Computed values

Within rev-vdW-DF2//r2SCAN+rVV10, iPrOH adsorbed on amorphous SiO2 with 4.1 Si-CH3 per nm² (molecularly adsorbed at 0.69 per nm²) (remark: not checked against measurements; one small patch, and a learned potential made the glass) is found to have an E_ads (negative for stable adsorption) of -0.50 eV. Within r2SCAN + T-matrix and Boltzmann transport, Zn at an interstitial site in alpha-aluminium oxide (+2 charge state, 1 × 10²⁰ defects per cm³, excluding phonon scattering by free carriers) (remark: this method missed its lab check on dopants that give free carriers; the defect's scattering is probably a little low) is found to have a κ_L (⊥ c, 300 K) of 28.7 W/(m K) and a lattice thermal conductivity along the c axis at 300 K of 30.2 W/(m K).